I2 stacking fault on (0001) in a random wurtzite Al0.667In0.333N alloy, without segregation by DFT (r2SCAN) (remark: this method missed its lab check; one plane may not have kept its fault) → areal fault energy 110 mJ/m²
BeTe in F-43m, No. 216, 3-layer microtwin on (111), both faces together by PBEsol on r²SCAN geometries (remark: not checked against measurements) → planar fault energy 10.2 mJ/m²
InSb in F-43m, No. 216, ISF lying in the (111) plane, under 3% tensile strain along the plane's normal, counting the work against that constant stress by PBEsol on r²SCAN geometries (remark: not checked against measurements) → planar fault energy 29.5 mJ/m²
GaAs in F-43m, antiphase boundary on (110), after sliding sideways from the ideal structure, under 3% tensile strain along the plane's normal, counting the work against that constant stress by DFT (r2SCAN) (remark: not checked against measurements) → planar fault energy 470 mJ/m²
Cu₃Au in Pm-3m, No. 221, coherent twin boundary with (111) as the twin plane, under 2% compressive biaxial strain in the plane by LDA on r²SCAN geometries (remark: not checked against measurements) → planar fault energy 23.0 mJ/m²
ZnTe in F-43m, No. 216, ISF lying in the (111) plane, with 10×10²⁰ free electrons per cm³ by HSE06 on r²SCAN geometries (remark: not checked against measurements) → planar fault energy 17.9 mJ/m²
Ti in P63/mmc, I1 stacking fault on (0001), under 3% compressive strain along the plane's normal, counting the work against that constant stress by DFT (r2SCAN) (remark: not checked against measurements) → planar fault energy 217 mJ/m²
InAs in F-43m, intrinsic stacking fault on (111), under 2% compressive biaxial strain in the plane by PBEsol on r²SCAN geometries (remark: not checked against measurements) → planar fault energy 25.5 mJ/m²